We ran HSE06 on Sr5OS4 (I4, tetragonal) and found that its optical permittivity ε_opt is 4.09, its optical refractive index is 2.02, its birefringence magnitude is 0.001, its reflectance in the transparent region below the gap is 0.115 and its optical polarizability is 30.7 Å³ per formula unit.

We ran r2SCAN on GaCuGeS4 (I-4, tetragonal) (temperature: 600 K) and found that its intragrain lattice thermal conductivity along a for a grain size of 100 nm is 2.6 W m⁻¹ K⁻¹, its κL ∥ b (within one 100 nm grain) is 2.6 W m⁻¹ K⁻¹ and its lattice thermal conductivity along the c axis within a single 100 nm grain is 3.0 W m⁻¹ K⁻¹.

When Y2CH2 (P-3m1, trigonal) is calculated with HSE06 with spin–orbit coupling, the intrinsic Seebeck coefficient at 300 K is -32 uV/K, the intrinsic Seebeck coefficient at 600 K is -37 uV/K and the intrinsic Seebeck coefficient at 900 K is -37 uV/K.

When GaInMgO4 (R3m, rhombohedral) is calculated with r2SCAN, the powder d_eff is 1.13 pm/V, the maximum second-order NLO coefficient d for co-polarized fundamental and SH waves is 1.39 pm/V and the Miller's rule coefficient Δ is 0.059 pm/V.